DFT (r2SCAN) gives Mg3RhAg2In3 (space group P-62m) an imaginary part of the dielectric constant due to interband transitions at 3 eV of 14 and an imaginary part of the dielectric constant due to interband transitions at 5 eV of 3.7.
r2SCAN+rVV10 predicts that Tl2PbNpS4 (space group P2/m, monoclinic) has an E_hull of 9 meV/atom, a crystal binding energy relative to isolated atoms of 4.18 eV/atom, a calculated density of 7.50 g/cm^3 and an E_form (SOC) of -0.972 eV/atom.
DFT (r2SCAN) gives Li6U2ZrN6 (space group P-31m, trigonal) a U 6d projected DOS at the Fermi level (states/eV per U atom) of 0.14, a U 5f projected DOS at the Fermi level (states/eV per U atom) of 2.22, a Zr 4d projected DOS at the Fermi level (states/eV per Zr atom) of 0.56 and a N 2p projected DOS at the Fermi level (states/eV per N atom) of 0.037.
DFT (r2SCAN) gives Ca2Ir3PtGe4 (space group P-4m2) a g(EF) of 0.54 per eV per atom.
r2SCAN+U gives CoUO4 (space group Imma, orthorhombic) a ⟨q_Bader⟩(Co) of 1.47 e, a ⟨q_Bader⟩(U) of 3.03 e and a ⟨q_Bader⟩(O) of -1.12 e.
r2SCAN+rVV10 gives La2ScSb3 (space group C2/m) a calculated Eg^SOC of 0.00 eV.
DFT (r2SCAN) predicts that Cu2Cd Laves phase (space group P6_3/mmc, hexagonal) (remark: metallic, and in good metals electrons carry most of the heat) has an electronic contribution to the thermal conductivity at 300 K (Wiedemann–Franz law) of 110 W m-1 K-1, a Pugh ratio (K/G) of 3.50, a compressional wave velocity of 4.18 km s⁻¹, a transverse elastic wave velocity vt of 1.90 km s⁻¹, an average speed of sound of 2.14 km s⁻¹, a TD of 263 K and a glass limit of κ_lat of 0.75 W m-1 K-1.
DFT (r2SCAN) gives Pd2Pt12B5 (space group C2/m, monoclinic) a nearest-neighbour bond length d(Pt–B) of 2.04 Å and a nearest-neighbour bond length d(Pd–B) of 2.24 Å.
DFT (r2SCAN) predicts that Mn2RuN (space group R3m, rhombohedral) has an imaginary part of the dielectric constant due to interband transitions at 0.5 eV of 114, an imaginary part of the dielectric constant due to interband transitions at 0.75 eV of 70, an imaginary part of the dielectric constant due to interband transitions at 1 eV of 48, an imaginary part of the dielectric constant due to interband transitions at 1.25 eV of 37, an imaginary part of the dielectric constant due to interband transitions at 1.5 eV of 29 and an imaginary part of the dielectric constant due to interband transitions at 2 eV of 26.
DFT (r2SCAN) predicts that Ni2RhSi2 (space group C2/m, monoclinic) has a ⟨q_Bader⟩(Ni) of -0.33 e, a ⟨q_Bader⟩(Rh) of -0.62 e and a ⟨q_Bader⟩(Si) of 0.64 e.
r2SCAN+rVV10 gives YSbTe (space group I4/mmm, tetragonal) a Bader volume averaged over Y sites of 16.3 Å³, a Bader volume averaged over Sb sites of 30.5 Å³ and a Bader volume averaged over Te sites of 37.4 Å³.
DFT (r2SCAN) gives Sc3CoIr2Sn3 (space group P-62m) a Bader volume averaged over Sc sites of 10.6 Å³, a Bader volume averaged over Co sites of 15.7 Å³, a Bader volume averaged over Ir sites of 25.6 Å³ and a Bader volume averaged over Sn sites of 21.3 Å³.